{"formula": "AuV2Ti", "sg": "F-43m", "xc": "DFT (r2SCAN)", "density of states within about 0.2 eV of the Fermi level [states/eV per atom]": 1.208, "mean Fermi velocity [10⁵ m/s]": 2.192, "Drude plasma energy (mean over directions) [eV]": 3.636, "resistivity times mean free path, ρλ (mean over directions) [10⁻¹⁶ Ω m²]": 9.229}